Q: What does transition-state theory on HSE06-D3(BJ)//r2SCAN+rVV10 give for the etch step (*O)3Si(OH) + HF(g) + HF(g) → (*O)2SiF(OH) + *OH + HF(g) (HF breaking the Si-O back bond, with a second HF as the proton's relay) on α-quartz SiO2(10-10) with 7.6 vicinal silanols per nm² (1.31 nm² cell) (remark: r2SCAN+rVV10 missed its lab check on barriers; the products lie above the transition state)?
A: The log10 of the rate constant of crossing the barrier in s⁻¹ (from the adsorbed state, 25 °C) is -21.4, the log10 of the rate constant of crossing the barrier in s⁻¹ (from the adsorbed state, 250 °C) is -7.3 and the log10 of the rate constant of crossing the barrier in s⁻¹ (from the adsorbed state, 600 °C) is 0.2.

Task: estimate the transition-state theory on HSE06-D3(BJ)//r2SCAN+rVV10 result for the reaction O-AlMe(OiPr)* + O3 → O-AlMe(OCMe2-OOOH)* (oxidant's insertion; following O-H* + AlMe2(OiPr) → O-AlMe(OiPr)* + CH4; the grafted Al is bonded to one O and one OH of the surface) on hydroxylated α-Al2O3(0001) with 15.3 bridging OH/nm² (in-plane supercell area 1.37 nm²) (remark: not checked against measurements; a barrierless path may exist; a higher saddle may lie on the way; a lower path may exist; a spin crossing wasn't calculated; an electron probably moves on adsorption; its electronic state is in doubt; one determinant describes ozone poorly; the surface has already gained unpaired spins).
Answer: log10 of the rate constant of crossing the barrier in s⁻¹ (from the adsorbed state, 100 °C) 1.1, log10 of the rate constant of crossing the barrier in s⁻¹ (from the adsorbed state, 200 °C) 3.6, log10 of the rate constant of crossing the barrier in s⁻¹ (from the adsorbed state, 300 °C) 5.2 and log10 of the rate constant of crossing the barrier in s⁻¹ (from the adsorbed state, 400 °C) 6.3

Task: estimate the transition-state theory on r2SCAN+rVV10 result for the reaction O-H* + Si2Cl6 → O-Si(SiCl3)Cl2* + HCl (first ligand exchange; SiCl3 = trichlorosilyl) on Si0.5Ge0.5(100) with OH-terminated Si and H-terminated Ge on every dimer, on alternate sides of the row (in-plane supercell area 1.22 nm²) (remark: this method missed its lab check on barriers; one random arrangement of the alloy).
Answer: log10 of the rate constant of crossing the barrier in s⁻¹ (from the adsorbed state, 300 °C) 7.1 and log10 of the rate constant of crossing the barrier in s⁻¹ (from the adsorbed state, 400 °C) 7.8

Q: What does transition-state theory on RPBE//r2SCAN+rVV10 give for the etch step (*Si)SiCl3 → *SiCl + SiCl2(g) (SiCl2 leaving; once the site has reacted with 2 HCl) on H-terminated Si(110) (one H per surface Si atom) (A_cell = 1.25 nm²) (remark: r2SCAN+rVV10 missed its lab check on barriers; a higher saddle may lie on the way; a lower path may exist; other bonds change too)?
A: The log10 of the rate constant of crossing the barrier in s⁻¹ (25 °C) is -4.0, the log10 of the rate constant of crossing the barrier in s⁻¹ (250 °C) is 3.2 and the log10 of the rate constant of crossing the barrier in s⁻¹ (600 °C) is 7.0.